With LC-ωPBE-D3(BJ)/SMD//B3LYP-D4, we obtain for the breaking of the silicon-silicon bond in SiF₃-SiH₂F (a molecular model of silicon) by the OH⁻ ion in water (associative attack at 1 molar etchant, with 3 more water molecules included explicitly) (remark: this method missed its lab check) a ΔG(INT1, adduct) at 25 °C relative to separated reactants of -84.3 kJ mol⁻¹, a free energy of the Si–Si cleavage transition state TS2 at 25 °C relative to the reactants at infinite separation of 11.4 kJ mol⁻¹, a ΔG(separated reactants → Int2) at 25 °C, with the bond cleaved and a new substituent on the central atom of -3.3 kJ mol⁻¹, a G_rel of the 3rd TS (2 H transfers, T = 25 °C, separated reactants as reference) of -1.0 kJ mol⁻¹ and a Gibbs free energy of the product complex relative to the separated reactants at 25 °C of -190.0 kJ mol⁻¹. Calculations on Cl on O's site next to Y on Zr's site in monoclinic ZrO2 in P21/c (in its lowest form at each charge) with DD-r2SCAN (remark: not checked against measurements) yield a relaxation volume in charge state -1 with the Fermi level at the valence band maximum of 11.1 Å3 and a relaxation volume of the defect with charge -1, electron chemical potential at the CBM of 10.8 Å3. With harmonic transition-state theory on r2SCAN+rVV10//rev-vdW-DF2, we obtain for the reaction Al(CH3)3F* + MoF5* → Al(CH3)2F* + Mo(CH3)F5* on Mo(111) (remark: the same calculation in rev-vdW-DF2 missed its lab check on barriers; only an estimate, as no saddle converged; further bonds break past the saddle) a base-10 logarithm of the per-site forward rate constant in s⁻¹ at 200 °C and unit coverages of -5.6, a base-10 logarithm of the per-site forward rate constant in s⁻¹ at 300 °C and unit coverages of -2.2, a base-10 logarithm of the per-site forward rate constant in s⁻¹ at 400 °C and unit coverages of 0.2 and a log10 of the reverse reaction rate per site in s⁻¹ at unit coverages and 300 °C of -9.2. Calculations on a surface Hf atom (bonded to 7 O and H; 2.0 Å below the adsorbate-free surface's top heavy atom) beside intact adsorbed SiH3(NEt2) on hydroxylated monoclinic HfO2(-111), with 2.3 terminal OH and 2.3 bridging OH per nm² (coverage 0.76 per nm²) with r2SCAN ΔSCF on r2SCAN+rVV10 geometries (remark: its lab check passed, but had no case like this; less sure for a transition metal in a compound) yield a XPS chemical shift of Hf 4f7/2 from the substrate component of 0.09 eV, a Hf 4f7/2 XPS shift due to initial-state effects, measured from the substrate's own peak of 0.10 eV and a final-state relaxation term in BE(Hf 4f7/2) − BE(substrate Hf 4f7/2) of -0.01 eV. With harmonic transition-state theory on rev-vdW-DF2, we obtain for CO release from adsorbed Rh(acac)(CO)₂, leaving Rh(acac)(CO)* and CO*, over Rh(111) at a precoverage of 5.1 C₂H₅ per nm² (1.57 nm² cell, acac: acetylacetonate) (remark: this method missed its lab check on clean surfaces' barriers; may be too fast, as any rise to the separated fragments isn't counted) a decadic logarithm of the forward rate coefficient in s⁻¹ at 200 °C of 10.0, a decadic logarithm of the forward rate coefficient in s⁻¹ at 300 °C of 10.6, a decadic logarithm of the forward rate coefficient in s⁻¹ at 400 °C of 10.9 and a log₁₀ of the reaction probability per gas-surface collision at 300 °C, without blocking by the layer of 0.0. With r2SCAN ΔSCF on r2SCAN+rVV10 geometries, we obtain for an N atom (bonded to 2 C and Al; accepting an H bond from O) of intact adsorbed Al(NMe2)3 on Si(100)-(2×1) with one OH and one H coadsorbed on each dimer in a non-alternating arrangement along the row (θ = 0.85 nm⁻²) (remark: its lab check passed, but had no case like this; the surface is metastable, as it has a lower form; at best metastable, as a reacted form is lower) an EB(N 1s) (adsorbate-free surface E_vac = 0, calibrated to one experimental line) of 402.37 eV. With ωB97X-D3(BJ), we obtain for the gas-phase ligand exchange Co(acac)2 + SiH₂Cl₂ → Co(acac)Cl + SiH₂ClOC(CH₃)(CHC(CH₃)(O)) (acac: acetylacetonate) a S(TS) − ΣS(separated reactants) at 298 K and 1 bar, quartet path of -186.6 J/(mol K) and a zero-point vibrational energy contribution to the activation enthalpy from separated reactants, quartet path of 5.8 kJ mol⁻¹. With HSE06, we obtain for Co on Al's site in wurtzite AlN in P63mc (net spin 4 μB at charge 0 and 3 μB at charge -1) (remark: such values missed their lab check) a lattice relaxation energy in charge state 0, starting from the relaxed structure of charge state -1 of 0.66 eV, a Huang–Rhys factor S for relaxation in charge state 0 from the geometry of charge state -1 of 7.7, an effective vibrational energy ħΩ of the charge 0 state along the 0/-1 configuration coordinate of 78 meV, a lattice relaxation energy in charge state -1, starting from the relaxed structure of charge state 0 of 0.66 eV, a Huang–Rhys factor S for relaxation in charge state -1 from the geometry of charge state 0 of 7.9 and an effective vibrational energy ħΩ of the charge -1 state along the 0/-1 configuration coordinate of 75 meV.